Simulation summary

formula & symmetry & case & functional & remark & result & expt. \\
\hline
OsSn & P2$_{1}$3 & - & PBEsol & - & atomic volume 17.2 Å³/atom & - \\
CaReF$_{6}$ & R$\bar{3}$ & (11$\bar{2}$0) biaxial strain, ε = -1% & PBEsol & - & atomic volume 17.7 Å³/atom & - \\
InAl$_{4}$P$_{4}$As & R3m & uniaxial [1$\bar{1}$00] strain of -1% & MACE-MPA-0 (machine-learned potential) & - & atomic volume 22.2 Å³/atom & - \\
HfNb$_{5}$C$_{3}$N$_{3}$ & P3m1 & - & r2SCAN & - & room-temperature resistivity 71.4 μΩ-cm & - \\
Pd3Cu5 & Cmmm & +0.8% uniaxial strain along [001] & SevenNet-0 (machine-learned potential) & - & atomic volume 13.4 Å³/atom & - \\
Sr$_{2}$Pt$_{3}$Sn & R$\bar{3}$m & - & r2SCAN & - & c-axis resistivity–mean free path product 8.368 10⁻¹⁶ Ω m² & - \\
CsNa$_{2}$LaI$_{6}$ & R3 & - & r2SCAN & - & direction-averaged optical dielectric constant 3.229; directionally averaged long-wavelength refractive index 1.797; birefringence (n$_{e}$ − n$_{o}$) -0.003 & - \\
rock-salt BaO & Fm-3m & - & LDA & - & calculated smallest direct gap 1.761 eV & smallest direct gap = 3.98 eV (NaCl type, single crystal, 2 K, direct gap at X point) \\
Ti₆IrBi intermetallic & Pm-3 & - & PBEsol & without LO-TO splitting & maximum zone-center phonon frequency (no LO-TO splitting) 309 cm^-1 & - \\
InTi$_{2}$C & R3m & - & r2SCAN & - & electronic DOS in a window of about ±0.2 eV centered on the Fermi energy 0.295 states/eV per atom; mean Fermi speed 4.630 10⁵ m/s & - \\
CsKPdI2Cl2 & P2/m & - & TM & - & directional harmonic mean hole mass ⟨1/m$_{h}$*⟩⁻¹ 1.363 m_0 & - \\
Cd$_{7}$S$_{5}$Se$_{2}$ & R3m & - & Stillinger-Weber (force field) & - & incompressibility 59 GPa & - \\
BaSrF2 & R-3m & -1.5% biaxial strain in the (0001) plane & PET-MAD-S 1.6 (machine-learned potential) & - & lowest Γ-point phonon frequency excluding acoustic modes (imaginary reported as negative) 75.30 cm^-1 & - \\
ZrRuZn$_{2}$ & P4/mmm & at the lattice parameters of ZrRuAu$_{2}$ & HSE06 & - & electronic DOS in a window of about ±0.2 eV centered on the Fermi energy 0.538 states/eV per atom & - \\
WRu$_{2}$Ir & Ama2 & - & r2SCAN & - & lattice parameter a 4.354 Å; unit-cell parameter b 9.502 Å; c-axis lattice parameter 5.473 Å; ρ 16.96 g/cm³; average nearest-neighbour interatomic distance 2.686 Å & - \\
PtAuAgIn & P4$_{2}$/mmc & - & optB88-vdW & - & atomic volume 18.3 Å³/atom & - \\
CaGa2TiO6 & R3 & - & r2SCAN+D3(BJ)-ATM & doubtful: it includes the strain energy of another functional's geometry & formation enthalpy -2.70 eV/atom & - \\
SrRu$_{2}$GeAs & I4mm & - & PET-OMat-S (machine-learned potential) & - & formation enthalpy -0.57 eV/atom & - \\
BaNiCu2 & R3m & - & PET-OMat-S (machine-learned potential) & - & incompressibility 55 GPa & - \\
Lu$_{3}$As$_{2}$Bi & P$\bar{3}$m1 & - & r2SCAN & - & incompressibility 77 GPa & - \\
L12 Ni$_{3}$Sn & - & (001) biaxial strain, ε = +3% & r2SCAN & - & electronic DOS in a window of about ±0.2 eV centered on the Fermi energy 0.628 states/eV per atom; mean Fermi speed 1.643 10⁵ m/s; energy difference ΔE with respect to the unstrained lattice 16.30 meV/atom; mean in-plane stress σ$_{∥}$ (positive = tensile) 6.520 GPa & - \\
Ni$_{3}$InSn$_{2}$ & P6/mmm & - & HSE06 & - & elastic constant C$_{33}$ 250.8 GPa; elastic constant C$_{44}$ 55.50 GPa; polycrystalline Poisson's ratio ν (Hill average) 0.298; speed of sound (longitudinal, polycrystalline) 4.804 km s⁻¹; polycrystalline shear wave velocity 2.575 km s⁻¹; Debye temperature from elastic constants 333.3 K & - \\
K4OI2 & I4/mmm & - & AM05 & - & atomic volume 35.7 Å³/atom & - \\
LuSbI6 & C2 & -1% biaxial strain in the (001) plane & RS-DDH & - & calculated bandgap 3.40 eV & - \\